DFT results

When cubic CsPbF3 (Pm-3m) (-1% biaxial strain in the (001) plane) is calculated with WC (remark: without LO-TO splitting), the highest-frequency Γ mode without LO–TO splitting is 239 cm^-1. We ran PBEsol on magnesium hafnate (MgHfO$_3$) (No. 99) (remark: without LO-TO splitting) and found that its highest-frequency Γ mode without LO–TO splitting is 646 cm^-1.